intermetallic RhCuAl₄(100) surface (space group #97), d_slab = 9.0 Å by PBEsol → average nearest-neighbor distance 2.477 Å, slab thickness d between the centres of the outermost atoms 7.560 Å, minimum nearest-neighbour distance 2.442 Å
tin oxide (SnO₂) (space group #164), atomically thin sheet, 3-layer by PBE+D3(BJ) → average nearest-neighbor distance 2.119 Å, thickness t measured between outermost atomic centres 11.23 Å, mean layer spacing 4.601 Å
calcium magnesium telluride (CaMgTe₂) (space group #156), (112̄0)-oriented surface, d_slab = 11.8 Å by PBEsol → average nearest-neighbor distance 2.822 Å, slab thickness d between the centres of the outermost atoms 10.17 Å, minimum nearest-neighbour distance 2.713 Å
intermetallic Ni₂Cu₃(001) surface (space group #12), d_slab = 15.9 Å by PBEsol → average nearest-neighbor distance 2.433 Å, slab thickness d between the centres of the outermost atoms 14.66 Å, minimum nearest-neighbour distance 2.391 Å